Computed values

With HSE06-D3(BJ)//r2SCAN+rVV10, we obtain for the etch step (*Ge)3GeBr + HCl(g) → (*Ge)2GeBrCl + *GeH (HCl breaking the Ge-Ge back bond) on Ge(111) with every top Ge atom bearing a single Br (in-plane supercell area: 1.25 nm2) (remark: not checked against measurements) a reactant adsorption energy before reaction (negative means binding) of -0.20 eV and an energy change from the separated reactants to the product of 1.77 eV. With RPBE//r2SCAN+rVV10, we obtain for the reaction O-H* + SbI3 → O-SbI2* + HI (first ligand exchange) on silanol-terminated SiO₂(101) in the α-cristobalite structure, αOH = 4.9 OH/nm² (single silanols only) (1.63 nm² simulation cell) (remark: not checked against measurements) a reactant adsorption energy (negative if bound) of 0.14 eV, an energy change on going from the separated reactants to the separated products of 1.02 eV, an energy of reaction from isolated reactants to isolated products, at the best site identified of 0.85 eV, a ΔE_rxn from the separated reactants to the adsorbed products, prior to desorption of 1.04 eV and a ΔE_des of the gaseous product of -0.01 eV. With HSE06-D3(BJ)//r2SCAN+rVV10 with a ωB97M-V cluster correction, we obtain for the reaction Si-H* + SiH(NMe2)3 → Si-NMe2* + SiH2(NMe2)2 (ligand's swap with surface hydrogen) on Si(100)-(2×1):H (one H per dimer atom) (computational cell spanning 1.18 nm^2) (remark: not checked against measurements) an E_ads before reaction (negative = bound) of -0.65 eV, a final-state energy with the by-product desorbed, referenced to the isolated reactants of 0.12 eV, an energy of the adsorbed products relative to the separated reactants, prior to desorption of -0.30 eV and an energy required to desorb the gaseous product of 0.43 eV. Calculations on the etch step (*N)2SiF2 + H2O(g) → (*N)SiF2(OH) + *NH (H2O breaking the Si-N back bond; once the site has reacted with 1 HF; the site also has a dative bond to *NH2) on (0001)-oriented β-Si₃N₄ capped with F and NH at respective areal densities of 6.0 and 6.0 per nm² (lateral cell size: 1.50 nm²) with RPBE//r2SCAN+rVV10 (remark: not checked against measurements) yield an E_ads of the reactant (negative if bound) of -0.10 eV.